Calculated properties

Crystal & Symmetry & System & experiment & Theory & Remark & Result \\
\hline
Ni4SnSiO8 & F-43m & - & - & GGA-PBEsol & - & Voigt–Reuss–Hill shear modulus 55.74 GPa; modulus of elasticity (Hill average) 152.7 GPa; maximum phonon frequency at Γ (simulation cell) 732.1 cm⁻¹; highest spin magnetic moment among all atomic sites 1.538 Bohr magnetons; ΔE$_{mix}$ vs. Fd$\bar{3}$m Ni$_{2}$SiO$_{4}$ and Fd$\bar{3}$m Ni$_{2}$SnO$_{4}$ 21.09 meV atom⁻¹; isotropic Poisson ratio (VRH) 0.369 \\
TaNbCo$_{3}$Al$_{3}$ & P4mm, #99 & neutral missing aluminum atom (12-fold site), 32-atom cell, chemical potentials of the pure elements & - & PET-OMat-S (machine-learned potential) & - & formation enthalpy 1.9 eV \\
FrAuSe & Cmcm & (100) surface, 10.9 Å film & - & r²SCAN & - & EA 2.2 eV \\
CaAg2Ge2 & I4/mmm & (100) surface, 4.3 Å film & - & TM & - & electron work function 3.9 eV \\
LiNbOsSn & F$\bar{4}$3m, #216 & aluminum atom occupying a tin lattice site, 12.5% Al substitution & - & OFR2 & doubtful: the cell isn't fully relaxed & calculated maximum gap around the Fermi energy 0.349 eV; calculated occupied-unoccupied gap 0.000 eV \\
TlCrOsO$_{6}$ & P312, #149 & - & - & optPBE-vdW & doubtful: the moment doesn't fit the electron count, so bands are partly filled on this k-mesh & highest spin magnetic moment among all atomic sites 1.958 Bohr magnetons \\
cristobalite-type GeO$_{2}$ & P4$_{1}$2$_{1}$2, #92 & phosphorus atom occupying a germanium lattice site, site fraction 1/8 & - & DFT-LDA & - & energy of substitution 0.3 eV \\
2H-WS$_{2}$ & - & neutral native sulfur interstitial, 24-atom simulation cell & undoped WS2 (2H, P63/mmc): band gap = 1.35 eV (single crystal, 300 K, indirect, optical absorption) & rev-vdW-DF2 & doubtful: the cells may differ in a second way, such as a distortion that only some of them made, so their differences needn't come from the stated change & calculated maximum gap around the Fermi energy 0.811 eV; calculated occupied-unoccupied gap 0.811 eV \\
WAlO$_{4}$ & Cmmm, #65 & (010)-oriented surface, 10.0 Å thick film & - & HSE & doubtful: it includes the strain energy of another functional's geometry & E$_{surf}$ 0.9 J m-2 \\
TiNbO$_{4}$ & I4$_{1}$md, #109 & - & - & GGA-PBEsol & - & B$_{0}$ 230 GPa \\
SrTi$_{4}$O$_{8}$ & R$\bar{3}$m, #166 & yttrium atom occupying a strontium lattice site, site fraction 1/4 & - & r²SCAN & - & DOS within ~0.4 eV of E$_{F}$ 0.536 states/eV per atom \\
Y$_{2}$IrRh & Fm$\bar{3}$m, #225 & gold atom occupying an iridium lattice site, site fraction 1/8 & - & optB88-vdW & doubtful: it includes the strain energy of another functional's geometry & energy of substitution 0.2 eV \\
PdRhNi2AsP & P4mm & - & - & GGA-PBEsol & - & DOS within ~0.4 eV of E$_{F}$ 0.473 states/eV per atom; Voigt–Reuss–Hill shear modulus 35.55 GPa; modulus of elasticity (Hill average) 100.8 GPa; elastic modulus C$_{11}$ 220.8 GPa; elastic modulus C$_{12}$ 202.4 GPa; elastic modulus C$_{13}$ 164.2 GPa \\
AlB$_{3}$N$_{4}$ & R3m, #160 & (11$\bar{2}$0)-oriented surface, 5.4 Å thick film & - & WC & - & VBM depth below vacuum 5.6 eV \\
Al$_{2}$V$_{2}$O$_{7}$ & C2/c, #15 & (001)-oriented surface, 9.7 Å thick film & - & HSE & - & highest spin magnetic moment among all atomic sites 0.869 Bohr magnetons \\
In$_{3}$GaAl$_{2}$N$_{6}$ & C2, #5 & - & - & GGA-PBEsol & without LO-TO splitting & highest Γ-point phonon frequency 680 cm⁻¹ \\
BaCaCuBiO$_{5}$ & P4mm, #99 & - & - & HSE & - & spin polarization around the Fermi energy -35.17 %; highest spin magnetic moment among all atomic sites 0.725 Bohr magnetons \\
CaLa$_{4}$Zn$_{5}$ & P4/mmm, #123 & - & - & MACE-MPA-0 (machine-learned potential) & - & ΔE$_{f}$ -0.3 eV atom⁻¹ \\
BaScAuTe$_{3}$ & Cmcm, #63 & - & - & BEEF-vdW & doubtful: the gap is so narrow that the bands may be inverted & electron effective mass m* 0.79 m_e \\
Al$_{5}$N$_{4}$As & Cm, #8 & tin atom occupying an aluminum lattice site (next to 4 N), site fraction 1/15 & - & r²SCAN & - & lattice parameter a 5.605 Å; cell parameter along the b axis 17.00 Å; c lattice constant 3.174 Å; avg. dopant–NN distance (4 neighbors) 2.078 Å; relative change in volume per atom 2.966 % \\
NbS$_{3}$-I & P$\bar{1}$, #2 & 2D slab, 1 ML & - & rev-vdW-DF2 & - & VBM depth below vacuum 5.1 eV \\
spinel CdAl$_{2}$O$_{4}$ & - & - & - & GGA-PBEsol & - & calculated E$_{g}$ 2.7 eV \\
MgZn$_{2}$S$_{2}$Te & Imm2, #44 & (100)-oriented surface, 8.0 Å thick film & - & r²SCAN & - & VBM depth below vacuum 5.5 eV \\
Ag$_{2}$GeSSe$_{2}$ & Cmc2$_{1}$, #36 & antimony atom occupying a germanium lattice site, site fraction 1/6 & - & GGA-PBEsol & - & energy of substitution 0.6 eV \\
KNa$_{2}$AsO$_{4}$ & I$\bar{4}$2m, #121 & - & - & r²SCAN & - & ΔE$_{f}$ -1.9 eV atom⁻¹ \\
Rb$_{2}$LiLuCl$_{6}$ & Fm$\bar{3}$m, #225 & - & - & MACE-MPA-0 (machine-learned potential) & - & Voigt–Reuss–Hill shear modulus 7.72 GPa; modulus of elasticity (Hill average) 20.53 GPa; elastic modulus C$_{11}$ 26.79 GPa; elastic modulus C$_{12}$ 16.60 GPa; elastic modulus C$_{44}$ 10.20 GPa; isotropic Poisson ratio (VRH) 0.329 \\
Na3PS4 & Pmn21 & - & - & GGA-PBEsol & - & energy at which optical absorption first reaches 10 per micrometre 3.842 eV; R(589 nm) 13.09 %; refractive index at 589 nm 2.134; extinction coefficient k at 589 nm 0.000; extinction coefficient k at 193 nm 0.884 \\
Rh$_{2}$B & Pnnm, #58 & - & - & r²SCAN & - & V/N 12 Å3/atom \\
CsCl-type CoSi & Pm-3m & W substituting for Co, 6.25% W & - & PBEsol+DMFT & - & max. long-lived d moment (PM state) 0.401 Bohr magnetons; maximum short-time (τ = 0) d-shell moment 1.339 Bohr magnetons \\
ScPd$_{6}$Sn$_{2}$ & P$\bar{6}$2m, #189 & (10$\bar{1}$0)-oriented surface, 12.9 Å thick film & - & r²SCAN & - & nearest-neighbor distance averaged over all atoms 2.659 Å; z$_{max}$ − z$_{min}$ of the slab's atomic positions 10.88 Å; shortest interatomic distance 2.604 Å \\
Ge$_{2}$ZrF$_{8}$ & C2/m, #12 & 2D slab, 1 ML & - & HISS & - & calculated E$_{g}$ (direct) 6.692 eV \\
K2NaGaAs2 & - & (010) film, about 7 Å thick, with Rb for the outermost K & - & vdW-DF-cx & - & calculated E$_{g}$ (direct) 1.019 eV \\